Computed values

Na4ClF3 (Pm-3m, cubic)
functional: MACE-MPA-0 (machine-learned potential)
remark: doubtful: the cell and its end members may not have kept one structure
energy of mixing from NaF and NaCl in the Fm-3m structure: 108.9 meV/atom

Na4Cl3F (Pm-3m, cubic)
functional: MACE-MPA-0 (machine-learned potential)
remark: doubtful: the cell and its end members may not have kept one structure
energy of mixing from NaF and NaCl in the Fm-3m structure: 70.06 meV/atom